rhombohedral Bi (0001) surface, 3.9 Å film by PBE+D3(BJ) → EA 4.14 eV
tetragonal ZrO<sub>2</sub> (100) surface, 9.0 Å film by PBEsol → EA 2.12 eV [expt.: ZrO2 (phase not stated): electron affinity = 2.07 eV]
GaAl<sub>2</sub>P<sub>2</sub>As (010) surface (space group Imm2), 11.7 Å film by HSE06@PBE → EA 4.06 eV
B<sub>2</sub>NP (11-20) surface (space group R3m), 7.3 Å film by HSE06 → EA 4.44 eV
Pb<sub>4</sub>GeSeTe<sub>4</sub> (11-20) surface (space group R3m), 4.4 Å film by PBE → EA 3.66 eV
GaAlSb<sub>2</sub> (11-20) surface (space group P3m1), 4.4 Å film by PBE0@PBE → EA 3.21 eV
Hf<sub>2</sub>Zr<sub>2</sub>Se<sub>3</sub>S<sub>5</sub>, two-dimensional crystal by PBE → EA 5.20 eV
A-type Y2O3 (space group P-3m1), (11-20) surface, 7.3 Å film by LDA → EA 1.84 eV [expt.: Y2O3 (Ia-3): electron affinity = 1.84 eV]
InAlO<sub>3</sub> (11-20) surface (space group R3c), 7.7 Å film by PBEsol+D3 → EA 4.83 eV
InAl4P3As2 (space group Imm2), (100) surface, 6.0 Å film by r²SCAN → EA 5.03 eV
GeSiO<sub>4</sub> (010) surface (space group P2<sub>1</sub>/c), 4.4 Å film by HSE06@PBE → EA 5.22 eV
CrOCl (space group Pmmn), two-dimensional crystal, 1 layer by rev-vdW-DF2 → EA 5.15 eV